Computed values

- Ti4La3CaO12 [Pm, #6], neutral O vacancy (site 2 of 8), 40-atom supercell: r2SCAN largest displacement magnitude among host-lattice atoms 0.112 Å
- bcc Au, substitutional Fe, sublattice concentration 1/32: r2SCAN lattice parameter a 3.271 Å, mean distance between the dopant and its 8 nearest neighbours 2.751 Å, change in cell volume per atom -0.716 %